clean (0001) surface of ruthenium, (cyclopentadienyl)tris(dimethylamido)hafnium adsorbed on a full inhibitor layer of butylphosphonic acid (bound by BuPO3H2 → PC4H10O3* + ½ H2; 5.7 per nm²), less one molecule per cell,, lateral cell area 1.57 nm², under 10 Pa of gas | transition-state theory on optB88-vdW//r²SCAN+rVV10 (remark: not checked against measurements; the reference layer relaxed to a lower form; with estimated vibrations) | log10(equilibrium coverage) of the molecularly adsorbed species at 250 °C, as a fraction of sites and with reactions neglected -7.8
substitutional Ge on the Al site at the 180° domain wall lying in the (10-10) plane of wurtzite AlN, zigzag inversion domain boundary (IDB*), charge state q = +1, one defect per 93 Å² of wall | PBEsol on r²SCAN+rVV10 geometries (remark: not checked against measurements; uncorrected for its images' field, which can attract the wall) | binding energy between defect and domain wall, E$_b$ > 0 for attraction 0.015 eV | absolute value of the defect energy difference between the two domains 0.000 eV
MgCp2 adsorbed on Si(110), with one H on each top Si atom, coverage 0.80 per nm², intact | HSE06-D3//r²SCAN+rVV10 (remark: not checked against measurements) | binding energy to the surface (negative if bound) -0.45 eV
alpha-Al$_2$O$_3$ in R-3c, no. 167, Fe on the Al site, charge 0, spin 5/2, about C3 symmetry, nucleus: Fe with 6 O at 1.92 to 2.07 Å, part of the defect and with the most spin | DD-PBE0 on HSE06 geometries (remark: transition-metal guests' couplings missed their lab check; the orbital term is left out, and may be large) | ⁵⁷Fe isotropic HFC constant -21.7 MHz | iron-57 axial hyperfine constant (A∥ − A$_{iso}$)/2 -0.09 MHz
sublimation of In$_2$I$_6$, hypothetical molecular crystal, P21/c, primitive cell containing 2 f.u., structure prototype: the Ga analog | rev-vdW-DF2 (remark: this method missed its lab check on differences between like compounds; the real compound may be bridged, and far less volatile; this functional's sublimation energies depend on the pseudopotentials) | magnitude of the static lattice energy (vibrations neglected) 137.5 kJ/mol | subl. enthalpy (298 K) 132.6 kJ/mol | static sublimation energy without molecular relaxation 139.3 kJ/mol | energy change upon gas-phase geometry optimization of a molecule extracted from the crystal -1.8 kJ/mol
cleavage of the AlI–I bond in gas-phase AlI$_2$ | r²SCAN-D4//ωB97X-D3(BJ) (remark: not checked against measurements) | bond dissociation energy D_0 1.99 eV
non-crystalline Hf$_2$Si$_2$O$_5$N$_2$, reaction Si-O + HF → Si-F + H-O of one molecule with one Si-O bond, at one 1.59 Å bond picked as typical, with the attacked Si bonded to 2 O and 2 N, and the leaving O to 1 Si and 1 Hf at an angle of 171° to the bond | transition-state theory on r²SCAN+rVV10 (remark: not checked against measurements; a learned potential made the glass; other bonds change too; the search is unsure in glasses with a metal; rough, as the saddle's unstable mode wasn't resolved; the attacked bond doesn't fully break; no tunnelling or back reaction) | log10 of the number of reactions per bond per second at 400 °C when equilibrated with the gas at 1 bar 0.9 | log10 of the number of reactions per bond per second at 900 °C when equilibrated with the gas at 1 bar 3.0
gas-phase ligand exchange Cu(P(CH3)3)(acac) + AlH3 → CuH(P(CH3)3) + AlH2(acac), acac: acetylacetonate | ωB97X-D3(BJ) | entropy change of the reaction at 298 K and 1 bar -9.1 J/(mol K) | zero-point energy correction to the reaction enthalpy 7.8 kJ/mol
beta-Si$_3$N$_4$, P on the Si site, charge -2, spin 1/2, about C1 symmetry, nucleus: P with 2 N at 1.73 to 1.76 Å, part of the defect and with the most spin | r²SCAN on HSE06 geometries (remark: this charge is never the stable one; the isotropic part lacks core polarization) | isotropic hfcc a(³¹P) 444 MHz | ³¹P anisotropic hyperfine coupling constant b (A∥ = a + 2b) 256 MHz
the reaction Al(C2H5)2(Cp)* → Al(C2H5)2* + (Cp)* on Al/Sc-terminated Al3Sc(111) | harmonic transition-state theory on rev-vdW-DF2 (remark: this method missed its lab check on barriers) | log10 of the forward rate constant in s⁻¹ at 200 °C 11.4 | log10 of the forward rate constant in s⁻¹ at 300 °C 11.8 | log10 of the forward rate constant in s⁻¹ at 400 °C 12.0 | lg(k$_{rev}$/s⁻¹) at 300 °C, site-normalised, unit coverages 2.1 | log10 of the reactive uptake coefficient per gas-surface collision at T = 300 °C 0.0
amorphous InGaZnO4 of low density (4.75 g/cm³), Zn atom (with a share of the trapped electrons; neighbours O at 1.95, 2.04 and 2.04 Å; nearest metal Ga at 2.55 Å; 1.67 Å from the defect) at an O vacancy (charge 0; the missing O was bonded to 1 Ga and 2 Zn; nearest metals Ga at 1.5 Å, Zn at 1.7 Å, Zn at 2.8 Å, In at 3.1 Å and Ga at 3.6 Å) | LAK on r²SCAN geometries (remark: such values missed their lab check; a learned potential made the glass; the sign means little, as η is near 1) | ⁶⁷Zn quadrupolar coupling constant C_Q -19.7 MHz | quadrupolar asymmetry parameter η$_Q$ 0.92
(3 NH$_2$ + 1 NH$_3$) per 4 top Al atoms on AlN(0001), reaction N-H* + Hf(NO3)4 → N-Hf(NO3)3* + HNO3, lateral cell area 1.00 nm², under 10 Pa of gas | transition-state theory on r²SCAN+rVV10 (remark: this method missed its lab check on sticking probabilities; a higher saddle may lie on the way; an upper limit; the adsorbed molecule has a nearly broken bond; the polar slab has an unscreened field) | common logarithm of the net per-site reaction rate in s⁻¹ at 150 °C, competition from other reactions ignored -14.6 | common logarithm of the net per-site reaction rate in s⁻¹ at 250 °C, competition from other reactions ignored -12.3 | common logarithm of the net per-site reaction rate in s⁻¹ at 350 °C, competition from other reactions ignored -10.7 | common logarithm of the net per-site reaction rate in s⁻¹ at 450 °C, competition from other reactions ignored -9.5